[mTASK] TiP [#225]: density of states N(E) averaged over approximately E_F ± 0.2 eV = 0.585 states/eV per atom, average Fermi velocity = 6.130 10⁵ m/s
[AM05] AgCo2Nb [#123], P4/mmm order with 33% unlike pairs: density of states N(E) averaged over approximately E_F ± 0.4 eV = 0.741 states/eV per atom
[LDA+SOC] SnGeTe3 [#162], -2% biaxial strain in the (0001) plane: density of states N(E) averaged over approximately E_F ± 0.2 eV = 0.366 states/eV per atom
[HSE03] PtTaSi [#216]: density of states N(E) averaged over approximately E_F ± 0.2 eV = 0.987 states/eV per atom, average Fermi velocity = 3.627 10⁵ m/s
[HISS+SOC] In [#166]: theoretical band gap = 0.00 eV; vs experiment: In (I4/mmm): band gap = 0 eV (a metal, no gap)
[PBEsol+DMFT] Sc2MnPt9 [I4/mmm] (remark: not the ground state): max. long-lived d moment (PM state) = 3.857 μB, maximum short-time (τ = 0) d-shell moment = 3.962 μB
[DFT (LDA)] Al2NiFe [#123]: density of states N(E) averaged over approximately E_F ± 0.2 eV = 0.541 states/eV per atom, average Fermi velocity = 3.243 10⁵ m/s
[vdW-DF-cx+SOC] HfMnGaC [P-6m2], spins ferromagnetic: theoretical band gap = 0.00 eV
[DFT-r2SCAN] HfZr2GeO8 [Cmmm]: theoretical band gap = 2.90 eV
[DFT-r2SCAN] CdIr7 [#225], on the lattice of Ir7Ga: polycrystalline longitudinal sound velocity = 5.516 km s⁻¹, v_t (polycrystal) = 3.055 km s⁻¹, Debye characteristic temperature from elastic data = 418.7 K
[PET-OMat-S (machine-learned potential)] Hg5SnS6 [#10]: bulk modulus = 38 GPa
[DFT-r2SCAN] CrP2Se6 [#146] (remark: doubtful: the average over energy may be far from the value at the Fermi level itself, and can even change the other way): spin polarization around the Fermi energy = 89.93 %
[BEEF-vdW] TaTiMoPd [P4mm], +4.5% shear strain between [100] and [001]: density of states N(E) averaged over approximately E_F ± 0.2 eV = 0.823 states/eV per atom, average Fermi velocity = 3.321 10⁵ m/s, ΔE vs. the undeformed cell = 6.163 meV atom⁻¹, stress in shear = 2.665 GPa
[DFT-r2SCAN] KNbS3 [Amm2] (remark: doubtful: it relaxed to a cell whose proportions differ from the given one's by over 8%): formation energy from the elements = -1.22 eV per atom
[DFT (LDA)] MgAl2Se4 [P-42m], P-42m order: theoretical band gap = 1.94 eV
[TPSS] Pd2RhFe [#123] (remark: doubtful: it includes the strain energy of another functional's geometry): formation energy from the elements = -0.03 eV per atom